{"compound": "Nb₄VW₃Al₄", "space_group": "P2/m", "method": "r2SCAN", "mean distance from V to its 6 nearest neighbours [Å]": 2.551, "mean distance from W to its 6 nearest neighbours [Å]": 2.590}